We ran r2SCAN on Sc5Sn (Cmmm) and found that its ω_p is 2.06 eV, its root-mean-square Fermi velocity is 2.28 ×10⁵ m/s, its λ × ρ_0 is 29.4 ×10⁻¹⁶ Ω m², its ħω_p,min is 1.84 eV, its maximum plasma frequency is 2.27 eV and its ρλ along the most favorable axis is 24.6 ×10⁻¹⁶ Ω m². When BaCuBe2F8 (C2/m) is calculated with r2SCAN+U, the formation energy from the elements is -3.29 eV atom⁻¹. When triclinic C₇H₆BrN₃O (P1̄) is calculated with r2SCAN+rVV10, the E_hull is 230 meV atom⁻¹, the cohesive energy is 4.98 eV atom⁻¹ and the crystallographic density D_x is 2.02 g/cm^3. When tetragonal BaCa₂Pt₂ (I4/mmm) is calculated with r2SCAN, the interband contribution to ε_2 at 0.5 eV is 42, the interband contribution to ε_2 at 0.75 eV is 30, the interband contribution to ε_2 at 1 eV is 31, the interband contribution to ε_2 at 1.25 eV is 20, the interband contribution to ε_2 at 1.5 eV is 13 and the interband contribution to ε_2 at 2 eV is 10. When WMo14Al (P4/mmm) is calculated with r2SCAN, the interband contribution to ε_2 at 0.5 eV is 90, the interband contribution to ε_2 at 0.75 eV is 59, the interband contribution to ε_2 at 1 eV is 86, the interband contribution to ε_2 at 1.25 eV is 46, the interband contribution to ε_2 at 1.5 eV is 33 and the interband contribution to ε_2 at 2 eV is 30. We ran r2SCAN+rVV10 on triclinic magnesium hexafluoroarsenate (P1̄) and found that its in-plane conduction-band effective mass is 0.91 mₑ, its electron density-of-states effective mass is 0.92 mₑ, its effective density of states for electrons at room temperature is 2.2e+19 cm⁻³, its splitting between the lowest and second-lowest conduction bands is 0.78 eV, its hole effective mass is 27 mₑ and its hole mass m_h along the layers is 23 mₑ. When tetragonal ZrTiAg (I4mm) is calculated with r2SCAN, the closest Ti–Ag contact distance is 2.82 angstrom and the closest Zr–Ti contact distance is 2.96 angstrom. When monoclinic HgMn₄Cl₈ (C2/m) is calculated with r2SCAN+U, the mercury 5d occupation number per atom is 10, the normalized first moment of the occupied Hg 5d projected density of states about the VBM is -4.29 eV, the manganese 3d occupation number per atom is 5.2, the normalized first moment of the occupied Mn 3d projected density of states about the VBM is -4.35 eV, the chlorine 3p occupation number per atom is 5.6 and the normalized first moment of the occupied Cl 3p projected density of states about the VBM is -4.05 eV.